First-principles data

Within DFT (PBEsol), Al<sub>5</sub>As<sub>2</sub>P<sub>2</sub>Sb in Imm2, no. 44 is found to have a bulk modulus of 73 GPa.

A neutral B-on-As antisite in B3NPAs in Cm (24-atom cell, from the pure elements) was studied in WC (remark: doubtful: it includes the strain energy of another functional's geometry), where its defect formation energy equals 0.1 eV.